Simulation summary

1. C15H9N3O2 [P-1]: r2SCAN+rVV10 bulk modulus 14 GPa
2. Bi2CuO3(SO4) [C2/c]: DFT (r2SCAN) bulk modulus 60 GPa
3. Mn2CoSn [Imm2]: DFT (r2SCAN) bulk modulus 101 GPa
4. CoHf3Se6 [R-3]: DFT (r2SCAN) bulk modulus 59 GPa
5. Co6RhPt [P-6m2]: DFT (r2SCAN) bulk modulus 229 GPa
6. Ca9O2F14 [P-3]: DFT (r2SCAN) bulk modulus 81 GPa
7. Sr2SnTe3 [Immm]: r2SCAN+rVV10 bulk modulus 39 GPa
8. VCo [Pm-3m]: DFT (r2SCAN) bulk modulus 210 GPa